Calculated properties

According to r2SCAN, YScCu₂O₄ (P3̄m1, No. 164) (biaxial ε∥ = -3.6%, (0001) plane) has an atomic volume of 13.4 Å^3/atom.
According to PET-OMAD-S+D3(BJ) (machine-learned potential), C6H10S2 (P21/c) (-0.75% biaxial strain in the (001) plane) has an atomic volume of 9.6 Å^3/atom.
According to r2SCAN, Cu₂Cr₃NbS₈ (R3̄m, No. 166) has a stiffness matrix element C13 of 65.85 GPa, a stiffness matrix element C33 of 146.3 GPa, a stiffness matrix element C44 of 41.52 GPa, a largest single-site spin moment (m_max) of 2.865 Bohr magnetons, a Poisson's ratio νH in the Hill approximation of 0.310 and an aggregate compressional wave velocity VP of 5.993 km s⁻¹.
At the r2SCAN level, CoNi₃ (I4/mmm, No. 139) shows an atomic volume of 10.6 Å^3/atom.